First-principles data

| formula | system | functional | remark | classical activation energy for electron capture at charge -1, from the CC diagram [eV] | Marcus barrier for electron capture in charge state -1 [eV] |
|---|---|---|---|---|---|
| m-hafnium(IV) oxide | complex formed by nitrogen on the oxygen site and tantalum on the hafnium site, on the O site with 4 Hf neighbours at a mean 2.20 Å, net spin 1 μB at charge -1 and 2 μB at charge -2 | HISS | the pair isn't bound at some charges; such barriers missed their lab check, and real ones can be far lower | 0.06 | 0.07 |